DFT results

monoclinic SnGe3Te2Se2 (Pm) | rev-vdW-DF2 | mean distance from Te to its 3 nearest neighbours: 2.849 Å